Computed values

At the transition-state theory on ωB97M-V//r2SCAN+rVV10 level, the reaction O-H* + Ru(EtCp)2 → O-Ru(EtCp)* + EtCpH (Ru(EtCp)2 = bis(ethylcyclopentadienyl)ruthenium) at a full inhibitor layer of butanoic acid (bound by nPrCOOH + OH* → C4H7O2* + H2O; 3.4 per nm²), less one molecule per cell, on amorphous SiO2 with 4.1 OH/nm² (1.45 nm² periodic slab, gas held at 10 Pa) (remark: not checked against measurements; one patch of a glass that a learned potential made; the separated products may be too high; the slab has a lower form; with estimated vibrations) shows a Arrhenius activation energy of desorption of the gaseous product (250 °C) of 1.07 eV and a log10 of the rate constant of desorption of the gaseous product in s⁻¹ (250 °C) of 7.5. According to transition-state theory on HSE06-D3(BJ)//r2SCAN+rVV10, the reaction [C5H7O2]* + Ru(dmbd)(CO)3 → [C5H7O2]Ru(dmbd)(CO)2* + CO (Ru(dmbd)(CO)3 = tricarbonyl(2,3-dimethylbutadiene)ruthenium) at a full inhibitor layer of acetylacetone (enol) (bound by Hacac + NH2* → C5H7O2* + NH3; 3.4 per nm²), less one molecule per cell, on amorphous Si3N4, surface groups: 4.3 NH2/nm² + 4.3 NH/nm² (1.16 nm² periodic slab, gas held at 10 Pa) (remark: not checked against measurements; its edge-sharing tetrahedra may be unusually reactive; one patch of a glass that a learned potential made; the slab has a lower form; with estimated vibrations) has a Arrhenius activation energy of desorption of the gaseous product (250 °C) of 0.16 eV and a log10 of the rate constant of desorption of the gaseous product in s⁻¹ (250 °C) of 12.7.